Simulation summary

When Pt2AuS4 (P2/m) is calculated with r2SCAN meta-GGA, the E_form is -0.33 eV per atom.
We ran r²SCAN+rVV10 on orthorhombic Ba2STe (Pmmn, #59) and found that its Bader volume averaged over Ba sites is 28.9 Å3, its Bader volume averaged over Te sites is 53.0 Å3 and its Bader volume averaged over S sites is 40.3 Å3.
When PbCdOF2 (Cmcm) is calculated with r²SCAN+rVV10, the average electron effective mass is 0.41 mₑ.
When orthorhombic GeMoNb (Pnma, #62) is calculated with r2SCAN meta-GGA, the bulk resistivity times mean free path along the axis where the product is largest is 19.0 ×10⁻¹⁶ Ω m².
When CsY2Ag3S5 (Cmcm) is calculated with r2SCAN meta-GGA, the cell volume per atom is 23.8 Å^3/atom.
We ran r2SCAN meta-GGA on Ba2TeO5 (C2) and found that its average Ba Bader charge is 1.63 e, its average Te Bader charge is 3.23 e and its average O Bader charge is -1.30 e.
When tetragonal La5NSe4 (I4/mmm, #139) is calculated with r²SCAN+rVV10, the volume-specific absorption cross-section σ_abs/V of a small sphere in H₂O (400–700 nm) is 18 μm²/μm³ and the volume-specific absorption cross-section σ_abs/V of a small sphere in H₂O (700–1350 nm) is 24 μm²/μm³.
When monoclinic AgCs4CuP2 (C2/m, #12) is calculated with r²SCAN+rVV10, the density-of-states mass of conduction electrons is 0.66 mₑ, the conduction band effective density of states Nc at 300 K is 1.3e+19 cm^-3, the splitting between the lowest and second-lowest conduction bands is 0.86 eV, the mh* is 1.5 mₑ, the density of states effective mass of holes is 1.5 mₑ and the NV (300 K) is 4.6e+19 cm^-3.